DFT results

| Crystal | Case | Method | Remark | Reactive adsorption energy relative to the gas-phase molecule (negative = exothermic) [eV] |
|---|---|---|---|---|
| AlMe2Cl adsorbed on bare amorphous Al2O3 | coverage 0.90 per nm², reacted: split into AlC2H6 (on Al and O) and Cl (on Al), 1 Al-Cl bond opened | ωB97M-V//r²SCAN+rVV10 | not checked against measurements; one small patch, and a learned potential made the glass; counts from the monomer, though the vapour can be largely dimers; other products may be lower | -3.24 |
| CF₂/m-ZrO₂(-111) (clean surface) | coverage 0.75 per nm², reacted: split into CF (on O and Zr) and F (on Zr), 1 C-F bond opened | RPBE-D3//r²SCAN+rVV10 | not checked against measurements; other products may be lower | -2.75 |
| ZnEt2 adsorbed on bare Si0.5Ge0.5(100), with buckled dimers (p(2×2)) | coverage 0.82 per nm², reacted: split into ZnC2H5 (on Ge) and C2H5 (on Si), 1 Zn-C bond opened | rev-vdW-DF2//r²SCAN+rVV10 | the same calculation in r2SCAN+rVV10 missed its lab check; one random arrangement of the alloy; other products may be lower | -2.43 |
| Cu(111) with adsorbed BI₃ and no other surface species or termination layer | coverage 1.14 per nm², reacted: split into BI (on Cu) and 2 × I (on Cu), 2 B-I bonds opened | r²SCAN+rVV10 | this method missed its lab check; other products may be lower | -3.65 |
| Hf(MeCp)2Me(OMe) adsorbed on Mo(110), with half a layer of O in threefold hollows (2×1) | coverage 0.55 per nm², reacted: split into HfC13H17O (on Mo and O) and CH3 (on Mo), 1 Hf-C bond opened | rev-vdW-DF2 | not checked against measurements; other products may be lower | -2.09 |
| TiCl4 adsorbed on bare Ge(111), with adatoms and rest atoms (2×2) | coverage 0.60 per nm², reacted: split into TiCl3 (on Ge) and Cl (on Ge), 1 Ti-Cl bond opened | RPBE-D3//r²SCAN+rVV10 | the same calculation in r2SCAN+rVV10 missed its lab check; other products may be lower | -0.81 |
| W(110) with adsorbed WOCl₄ and no other surface species or termination layer | coverage 0.88 per nm², reacted: split into WOCl (on W) and 3 × Cl (on W), 3 W-Cl bonds opened | rev-vdW-DF2 | the same calculation in r2SCAN+rVV10 missed its lab check; other products may be lower | -7.22 |
| PH₃ adsorbed on bare θ-TaN(0001), ending in Ta | coverage 1.12 per nm², reacted: split into PH (on Ta) and 2 × H (on Ta), 2 P-H bonds opened | vdW-DF2 | the same calculation in r2SCAN+rVV10 missed its lab check; the surface is metastable, as it has a lower form; other products may be lower | -4.32 |
| hexafluorobutadiene adsorbed on bare β-Ga2O3(010) | coverage 0.73 per nm², reacted: split into F (on Ga) and C4F5 (on Ga and O), 1 C-F bond opened | rev-vdW-DF2//r²SCAN+rVV10 | not checked against measurements; the surface is metastable, as it has a lower form; other products may be lower | -3.36 |
| OH on mono-Cl-terminated Si(100)-(2×1), both dimer atoms carrying one Cl each | coverage 0.85 per nm², reacted: its O on 2 Si, inserted into a surface bond, and in the surface 1 Si-Si bond opened | RPBE-D3//r²SCAN+rVV10 | not checked against measurements; electrons probably enter the slab's conduction band, so it's sensitive to the cell and method; other products may be lower | -2.49 |
| trifluoroacetylacetone (enol) adsorbed on β-Si3N4(0001) with 6.0 NH2 and 6.0 NH per nm² | coverage 0.67 per nm², reacted: split into C5H4O2F3 (unbound) and H (on N), 1 O-H bond opened | rev-vdW-DF2//r²SCAN+rVV10 | not checked against measurements; other products may be lower | -0.86 |
| BCl₃ on the bare CoSi₂(111) surface, terminated by a complete Si-Co-Si trilayer | coverage 0.91 per nm², reacted: split into BCl2 (on Co and Si) and Cl (on Co and Si), 1 B-Cl bond opened | r²SCAN+rVV10 | not checked against measurements; other products may be lower | -1.33 |
| AlMe3 adsorbed on amorphous SiO2 with 4.1 OH per nm² | coverage 0.69 per nm², reacted: split into AlC2H6 (on O) and CH3 (on Si), 1 Al-C bond opened | rev-vdW-DF2//r²SCAN+rVV10 | the same calculation in r2SCAN+rVV10 missed its lab check; one small patch, and a learned potential made the glass; counts from the monomer, though the vapour can be largely dimers; the surface is metastable, as it has a lower form; other products may be lower | -2.14 |
| NF₃ adsorbed on hydroxylated wurtzite ZnO(10-10), with 3.0 terminal OH, 3.0 bridging OH and 3.0 H₂O per nm² | coverage 0.75 per nm², reacted: split into NO (with O from the surface, unbound), 2 × F (unbound) and F (on Zn), 3 F-N bonds opened | HSE06-D3//r²SCAN+rVV10 | not checked against measurements; other products may be lower | -3.50 |
| Si₂Cl₆ adsorbed on bare rutile-phase SnO₂(110) | coverage 0.78 per nm², reacted: split into SiOCl3 (with O from the surface, unbound), SiCl2 (on O) and Cl (on Sn), 1 Si-Si and 1 Si-Cl bonds opened | r²SCAN+rVV10 | not checked against measurements; electrons probably enter the slab's conduction band, so it's sensitive to the cell and method; depends on the slab's thickness; other products may be lower | -5.22 |
| dicobalt hexacarbonyl tert-butylacetylene adsorbed on bare bixbyite In2O3(111) | coverage 0.56 per nm², reacted: 2 of its C on 1 O, 1 of its Co on 1 O, 2 of its O on 1 In, rearranged, and in the adsorbate 2 Co-C bonds opened and 1 C-C, 1 Co-O and 1 Co-C bonds formed, and in the surface 3 In-O bonds opened | r²SCAN+rVV10 | not checked against measurements; electrons probably enter the slab's conduction band, so it's sensitive to the cell and method; other products may be lower | -2.98 |
| HfCl4 adsorbed on zinc-blende ZnS(110), with one H2S for each top Zn, a third of them split into SH and H | coverage 0.82 per nm², reacted: HfSH2Cl4 (with H2S from the surface, on S and Zn) | ωB97M-V//r²SCAN+rVV10 | not checked against measurements; other products may be lower | -1.46 |
| Cl2 adsorbed on bare monoclinic HfO2(-111) | coverage 0.76 per nm², reacted: split into Cl (on O) and Cl (on Hf), 1 Cl-Cl bond opened | RPBE-D3//r²SCAN+rVV10 | not checked against measurements; other products may be lower | -0.98 |
| HCl adsorbed on bare Ru(0001) | coverage 0.99 per nm², reacted: split into Cl (on Ru) and H (on Ru), 1 Cl-H bond opened | vdW-DF2 | the same calculation in r2SCAN+rVV10 missed its lab check; other products may be lower | -1.78 |
| PH₃ adsorbate on a clean TiSi₂(001) substrate (C54 phase) | coverage 0.64 per nm², reacted: split into PH2 (on Si and Ti) and H (on Si and Ti), 1 P-H bond opened | rev-vdW-DF2 | not checked against measurements; the thin slab distorts; the surface is metastable, as it has a lower form; other products may be lower | -1.38 |
| ZrCp(NMe2)3 adsorbed on amorphous InGaZnO4 with 6.9 OH per nm² | coverage 0.86 per nm², reacted: ZrC11H24N3 (with H from the surface, on Ga and O) | ωB97M-V//r²SCAN+rVV10 | not checked against measurements; one small patch, and a learned potential made the glass; the surface is metastable, as it has a lower form; other products may be lower | -2.56 |
| SiH4 adsorbed on bare WC(0001), ending in W | coverage 1.14 per nm², reacted: split into SiH3 (on W) and H (on W), 1 Si-H bond opened | vdW-DF2 | the same calculation in r2SCAN+rVV10 missed its lab check; other products may be lower | -2.16 |
| Pt(111) with adsorbed GeH₄ and no other surface species or termination layer | coverage 0.94 per nm², reacted: split into GeH (on Pt) and 3 × H (on Pt), 3 Ge-H bonds opened | RPBE | the same calculation in r2SCAN+rVV10 missed its lab check | -2.54 |
| AlMe3 adsorbed on TiN(111), with a full layer of O in the places of the next N | coverage 1.08 per nm², reacted: split into AlC2H6 (on O) and CH3 (on Ti), 1 Al-C bond opened | r²SCAN+rVV10 | not checked against measurements; an idealized termination; counts from the monomer, though the vapour can be largely dimers; other products may be lower | -1.63 |
| Rh(111) with adsorbed SiH₃(NiPr₂) and no other surface species or termination layer | coverage 1.01 per nm², reacted: split into SiC6H14N (on Rh) and 3 × H (on Rh), 3 Si-H bonds opened | r²SCAN+rVV10 | this method missed its lab check; other products may be lower | -4.83 |
| acetylacetone (enol) adsorbed on bare GaN(10-10) | coverage 1.01 per nm², reacted: split into C5H7O2 (on Ga) and H (on N), 1 O-H bond opened | RPBE-D3//r²SCAN+rVV10 | not checked against measurements; other products may be lower | -3.03 |
| ZnEt2 adsorbed on bare Cu2O(111) | coverage 0.81 per nm², reacted: split into ZnC2H5 (on Cu and O) and C2H5O (with O from the surface, unbound), 1 Zn-C bond opened | r²SCAN+rVV10 | not checked against measurements; other products may be lower | -2.60 |